HSE06 hybrid DFT run on Ti5Ru in Cmmm finished: formation energy from the elements = -0.31 eV/atom
r2SCAN meta-GGA run on AlGa3Se6 in Cm (remark: doubtful) finished: CBM effective mass = 0.24 m0
SCAN+rVV10 run on TiTaN in P4/mmm finished: average volume per atom = 12.5 Å³/atom
GGA-PBEsol run on InBiSe2 in R3m finished: B_0 = 36 GPa
DFT-LDA run on YPt3B2 in P6/mmm finished: electronic density of states near the Fermi level (within about 0.2 eV) = 0.591 states/eV per atom
HSE06 hybrid DFT run on Fe7Mn in Im-3m finished: elastic constant C44 = 88.84 GPa, maximum spin magnetic moment on a single atom = 3.930 μ_B, polycrystalline Poisson's ratio ν (Hill average) = 0.320, polycrystalline longitudinal sound velocity = 5.610 km/s, polycrystalline shear wave velocity = 2.886 km/s, θ_D from elastic constants = 410.6 K
r2SCAN meta-GGA run on Sr2Si2AsP3 in C2 finished: density = 3.509 g cm⁻³, avg. NN distance r_NN = 2.458 Å, a = 10.41 Å, b-axis lattice constant = 6.887 Å, lattice constant c = 6.930 Å, lattice angle β of the conventional cell = 130.5 degrees
r2SCAN+D3(BJ) run on MgVBr4 in P2/m finished: highest Gamma-point phonon wavenumber of the calculated cell = 287.3 cm^-1, maximum spin magnetic moment on a single atom = 2.698 μ_B